formula & case & functional & remark & result \\
\hline
Ge monolayer on Si(001)-(2×1), bare except at the reaction site & reaction GeH3* → GeH2* + H* (decomposition of an adsorbed fragment; the group's H moves to a surface Ge atom that is three or more bonds from its site, and its Ge atom bonds to a surface Ge atom that is two bonds from its site) at the two atoms of one dimer (Ge-GeH3 and Ge-H), 2.36 nm² surface cell & transition-state theory on rev-vdW-DF2//r2SCAN+rVV10 & r2SCAN+rVV10 missed its lab check on barriers; a state with two lone dangling bonds may have a lower, spin-polarized form & common logarithm of the reaction rate constant over the barrier (s⁻¹) at T = 400 °C 4.6; common logarithm of the reaction rate constant over the barrier (s⁻¹) at T = 600 °C 6.3; common logarithm of the reaction rate constant over the barrier (s⁻¹) at T = 800 °C 7.4; common logarithm of the reaction rate constant over the barrier (s⁻¹) at T = 1000 °C 8.2 \\
H-covered Si(111) with one adatom bound to each topmost Si & etch step (*Si)GeI3 → *SiI + GeI2(g) (GeI2 leaving), 1.15 nm² surface cell & transition-state theory on rev-vdW-DF2//r2SCAN+rVV10 & r2SCAN+rVV10 missed its lab check on barriers & decadic logarithm of the rate coefficient in s⁻¹ for passage over the barrier at 25 °C -0.6; decadic logarithm of the rate coefficient in s⁻¹ for passage over the barrier at 250 °C 5.1; decadic logarithm of the rate coefficient in s⁻¹ for passage over the barrier at 600 °C 8.2 \\
amorphous SiO$_{2}$ surface with an OH density of 4.1 nm⁻² & reaction O-H* + (O)2SiCl2* → (O)3SiCl* + HCl (later ligand exchange; following O-H* + SiCl4 → O-SiCl3* + HCl and then O-H* + O-SiCl3* → (O)2SiCl2* + HCl; the grafted Si is bonded to two O of the surface), 1.45 nm² surface cell & transition-state theory on ωB97M-V//r2SCAN+rVV10 & r2SCAN+rVV10 missed its lab check on barriers; a higher saddle may lie on the way; may be largely strain; one patch of a glass that a learned potential made & common logarithm of the reaction rate constant over the barrier (s⁻¹) at T = 100 °C -13.9; common logarithm of the reaction rate constant over the barrier (s⁻¹) at T = 200 °C -8.4; common logarithm of the reaction rate constant over the barrier (s⁻¹) at T = 300 °C -4.9; common logarithm of the reaction rate constant over the barrier (s⁻¹) at T = 400 °C -2.3 \\